First-principles data

According to r2SCAN, orthorhombic Y<sub>2</sub>Zn<sub>2</sub>GeSi [#59] has an ε″ (interband, 0.5 eV) of 8.7, an ε″ (interband, 0.75 eV) of 6.1, an ε″ (interband, 1 eV) of 6.0, an ε″ (interband, 1.25 eV) of 9.0, an ε″ (interband, 1.5 eV) of 12 and an ε″ (interband, 2 eV) of 19. According to r²SCAN+rVV10 shifted to the HSE06 gap, trigonal CsScGeBr<sub>6</sub> [#149] has a n(E ⊥ c) at 589 nm of 2.02 and a refractive index at 589 nm for light polarized along c of 1.92. At the r²SCAN+rVV10 level, monoclinic BaCa<sub>2</sub>PbCl<sub>8</sub> [#10] shows a splitting of the top two valence bands of 0.59 eV. At the r2SCAN level, hexagonal BeF<sub>2</sub> [#180] shows a ⟨V<sub>Bader</sub>⟩(Be) of 1.3 Å3 and a ⟨V<sub>Bader</sub>⟩(F) of 17.1 Å3.